Task: estimate the DFT (PBEsol) result for substitutional Ce (Ce_C) in diamond (C) (q = +2) (remark: from a small supercell, whose images affect the defect strongly).
Answer: nearest-neighbor Ce–C distance 1.86 Å, radial force constant of the shortest Ce–C pair 25.1 eV/Å², Ce–C distance (2nd to 4th nearest C atoms) 2.01 Å and k_stretch(Ce–C) for the 2nd–4th closest C atoms to Ce 21.3 eV/Å²